First-principles data

IrPtGe2 in Pmn21, at 6 GPa
functional: TPSS
density of electronic states g(E) within roughly 0.2 eV on either side of the Fermi level: 0.141 states/eV per atom

As2 Mn1 Na2 Zn1 in P-4m2
functional: SevenNet-0 (machine-learned potential)
B0: 26 GPa

Mg1 O3 Si1 in C2/m
functional: mBJ
calculated Eg (direct): 6.442 eV
measured: Mg1 O3 Si1 (enstatite, Pbca): band gap = 8.8 eV (300 K, normal-incidence specular reflectance)

Ge1 Mg1 N2 in R3m, under biaxial strain of -0.75% in the (0001) plane
functional: MACE-MPA-0 (machine-learned potential)
lowest ω_opt(Γ) (< 0 if imaginary): 143.8 cm⁻¹

PtNi3Si4 in P4/mmm
functional: PET-OMat-S (machine-learned potential)
mean atomic volume: 12.1 Å3/atom

tetragonal CsPbI3
functional: PBE
hole effective mass mh* harmonically averaged over directions: 0.239 m0

ordered ZnS0.8Se0.2 in I-4m2
functional: r²SCAN
unit cell dimension a: 3.851 Å
lattice parameter c: 27.18 Å
mass density: 4.402 g/cm^3
mean distance to the closest neighbouring atom: 2.349 Å

Zn2CdHgTe4 in P-42m
functional: PBE
heat of formation: -0.37 eV/atom